Cd<sub>3</sub>Zn<sub>4</sub>Se<sub>7</sub> (R3, rhombohedral) by LDA (remark: doubtful: it includes the strain energy of another functional's geometry) -> E<sub>f</sub> -0.58 eV per atom